First-principles data

r²SCAN run on Mn4P2Sc (space group P42/mnm, No. 136) finished: B_0 = 98 GPa
r²SCAN run on HfNb3 (space group Immm, No. 71), (112) facet finished: γ_surf = 2.04 J/m2
r²SCAN run on CaCu2Mg2 (space group Cmmm, No. 65), (130) facet finished: γ_surf = 0.83 J/m2
r²SCAN run on ScTi9N9 (space group P-1) finished: density ρ = 5.20 g/cm^3, ΔE vs. competing phases = 18 meV/atom, cohesive energy of the solid = 6.59 eV atom⁻¹, density of states at the Fermi energy = 0.40 per eV per atom
r²SCAN run on AlB2Ir5Sc2 (space group P4/mbm, No. 127), (100) facet finished: γ_surf = 2.69 J/m2
r²SCAN run on CaCu2Ga3 (space group P6/mmm, No. 191) finished: net magnetic moment μ = 0.00 μ_B/atom
r²SCAN run on beta-Gd2Mo3O12 (space group P-421m, No. 113), Si_i defect (remark: with one Mo atom pushed out of its site) finished: relaxation volume Ω_rel of an interstitial silicon atom = -24.6 Å^3
r²SCAN run on AlGe2Ir2 (space group P-3m1, No. 164) finished: E_f = -0.41 eV atom⁻¹
r2SCAN+rVV10 run on C3In2N6 (space group R-3c, No. 167), (01-12) facet finished: γ_surf = 0.60 J/m2
r²SCAN run on MoGe2 (space group Pnma) finished: Wulff shape elongation = 1.06, particle flatness (Wulff model) = 1.07, surface area fraction of the dominant form on the equilibrium crystal shape = 26 %, mean surface energy of the equilibrium morphology = 1.81 J/m2, 5 nm particle formation energy = 0.078 eV atom⁻¹, ECS sphericity = 0.96
GGA-PBEsol run on Hf4MgN5 (space group I4/m, No. 87) finished: E_f = -1.78 eV atom⁻¹
r²SCAN run on Ba3SrTa2O9 (space group P63/m), (10-13) surface (remark: may be polar) finished: γ_surf = 1.02 J/m2